Calculated properties

According to RPBE//rev-vdW-DF2, O abstraction from O3* forming O2* and O* on Ir(111) functionalized with 1.9 acac per nm² (1.61 nm² cell, acac: acetylacetonate) (remark: an adsorbed state may be short-lived; it may split as it lands; no saddle was found on the path) has a barrier along the proposed path, relative to the adsorbed reactant of 0.00 eV.

At the RPBE//rev-vdW-DF2 level, SiH2Br2* → SiHBr2* + H* on the Si-terminated Mo5Si3(110) surface (remark: it probably has a faster way to split; no saddle was found on the path) shows a barrier along the proposed path, relative to the adsorbed reactant of 0.01 eV and a peak energy of the proposed reaction pathway with respect to the gaseous reactant of -0.47 eV.

At the optB88-vdW//rev-vdW-DF2 level, HCOOH(ads) → COOH(ads) + H(ads) on Mo(321) at an I precoverage of 5.4 nm⁻² (lateral cell area: 1.11 nm²) (remark: the same calculation in rev-vdW-DF2 missed its lab check on clean surfaces' barriers; the layer rearranges into a higher form than its reference, and a lower one may exist; no saddle, as the path falls straight to the products) shows a barrier along the proposed path, relative to the adsorbed reactant of 0.28 eV and an energy of the highest point on the proposed reaction path with respect to the isolated adsorbed products of 0.82 eV.

According to rev-vdW-DF2, the reaction Al(C2H5)(Cp)* → Al(Cp)* + C2H5* on Al-terminated D023-ZrAl3(110) (remark: this method missed its lab check; no saddle, as the path falls straight to the products; the top lies below the separated reactants or products) has a barrier along the proposed path, relative to the adsorbed reactant of -0.03 eV.

According to RPBE//rev-vdW-DF2, the reaction Al(C2H5)2(dmap)* → Al(C2H5)2* + dmap* on Al/Cu-terminated η2-CuAl(001) (axes b < c < a) (dmap: 1-dimethylamino-2-propoxide) (remark: no saddle was found on the path) has a barrier along the proposed path, relative to the adsorbed reactant of 0.71 eV and a peak energy of the proposed reaction pathway with respect to the gaseous reactant of 0.42 eV.

At the r²SCAN+rVV10//rev-vdW-DF2 level, the elementary step SiH3CH3* → SiH2CH3* + H* on tetragonal MoSi2(112) (Si termination) with CH3 pre-adsorbed at 6.5 per nm² (lateral cell area: 1.24 nm²) (remark: the same calculation in rev-vdW-DF2 missed its lab check on clean surfaces' barriers; the surface itself rearranges; the layer rearranges into a lower form than its reference; the layer has a lower arrangement that the search missed; the barrier may be far too high, as the path may not begin at the reactant's lowest pose; counts from the reactant's rearranged layer; the top may be too high, as its layer is in a higher form than the reactant's; may include a further rebuilding of the surface; the barrier may be far too high, as the top wasn't joined to the reactant; no saddle, as the path falls straight to the products) shows a barrier along the proposed path, relative to the adsorbed reactant of 0.70 eV.

At the rev-vdW-DF2 level, the bond scission of adsorbed Al(CH3)3F that gives Al(CH3)3* and F* on ruthenium (0001) (remark: this method missed its lab check; a bond is so stretched that an adsorbate may be little more than its pieces; a pose with a barely broken bond is lower; no saddle was found on the path; further bonds break past the saddle; the top lies below the separated reactants or products) shows a barrier along the proposed path, relative to the adsorbed reactant of 1.19 eV.

At the optB88-vdW//rev-vdW-DF2 level, AlMe2Cp(a) → AlMeCp(a) + CH3(a) over Al/Ru-terminated RuAl (110) (remark: the same calculation in rev-vdW-DF2 missed its lab check; an adsorbate's ring lies on the surface, and has nearly left its metal; no saddle was found on the path) shows a barrier along the proposed path, relative to the adsorbed reactant of 0.01 eV.